Computed values

| Compound | Space group | Case | Functional | Remark | eQV_zz/h of the ⁹³Nb nucleus [MHz] |
|---|---|---|---|---|---|
| monoclinic HfO2 | P21/c | Nb on Hf's site next to interstitial O, charge 0, spin 1/2, about C1 symmetry, nucleus: Nb with 7 O at 1.93 to 2.33 Å, part of the defect, 3.66 Å from the atom with the most spin | r2SCAN on HSE06 geometries | not checked against measurements; this charge is never the stable one | -74.2 |